Simulation summary

amorphous SiO<sub>2</sub> bearing 4.1 silicon-bound CH<sub>3</sub> groups per square nanometer, surface O atom (bonded to Si; 4.1 Å below the adsorbate-free surface's top heavy atom) beside intact adsorbed OH, surface coverage 0.69 nm⁻² by r2SCAN ΔSCF on r2SCAN+rVV10 geometries (remark: its lab check passed, but had no case like this; one small patch, and a learned potential made the glass; at best metastable, as a reacted form is lower; a bond of the surface opens; less sure, as electrons probably drifted into a level that the hole pulls down; about the mean of a spin-split line) => O 1s core ionization energy (relative to the vacuum level of the surface with no adsorbate, calibrated using one experimental peak) 538.52 eV, oxygen 1s core-electron binding energy shift (ΔCEBE) from the same level in the substrate 1.18 eV, final-state component of the O 1s CLS (referenced to the substrate line) 0.34 eV
hydroxyl-terminated α-Al<sub>2</sub>O<sub>3</sub>(0001) at a bridging OH coverage of 15.3 nm⁻², surface O atom (bonded to H and 2 Al, and to Ti of the adsorbate; level with the adsorbate-free surface's top heavy atom) beside the adsorbed product of the step O-H* + O-TiCl3* → (O)2TiCl2* + HCl (earlier: TiCl4 binds at O-H and loses Cl as HCl), surface coverage 0.73 nm⁻² by r2SCAN ΔSCF on r2SCAN+rVV10 geometries (remark: its lab check passed, but had no case like this; the product may have lower forms) => O 1s core ionization energy (relative to the vacuum level of the surface with no adsorbate, calibrated using one experimental peak) 536.25 eV, oxygen 1s core-electron binding energy shift (ΔCEBE) from the same level in the substrate 2.01 eV, O 1s CLS in the initial-state approximation, relative to the substrate peak 1.67 eV, final-state component of the O 1s CLS (referenced to the substrate line) 0.34 eV
bare (-111) surface of monoclinic HfO<sub>2</sub>, surface O atom (bonded to 2 Hf, and to Ta of the adsorbate; 0.1 Å above the adsorbate-free surface's top heavy atom) beside intact adsorbed TaCl5, surface coverage 0.76 nm⁻² by PBEsol ΔSCF on r2SCAN+rVV10 geometries (remark: its lab check passed, but had no case like this) => O 1s core ionization energy (relative to the vacuum level of the surface with no adsorbate, calibrated using one experimental peak) 536.10 eV, oxygen 1s core-electron binding energy shift (ΔCEBE) from the same level in the substrate 0.45 eV
hydroxylated (001) surface of anatase TiO<sub>2</sub> with 4.7 terminal OH groups per nm², surface O atom (bonded to Ti, and to Ti of the adsorbate; accepting an H bond from O; level with the adsorbate-free surface's top heavy atom) beside the adsorbed product of the step O-Ti(NMe2)3* + OH → O-Ti(NMe2)2(OH)* + NMe2 (earlier: Ti(NMe2)4 binds at O-H and loses NMe2 as HNMe2), surface coverage 0.78 nm⁻² by PBEsol ΔSCF on r2SCAN+rVV10 geometries (remark: its lab check passed, but had no case like this; the real surface's full reconstruction is left out; the product may have lower forms) => O 1s core ionization energy (relative to the vacuum level of the surface with no adsorbate, calibrated using one experimental peak) 535.70 eV, oxygen 1s core-electron binding energy shift (ΔCEBE) from the same level in the substrate 0.02 eV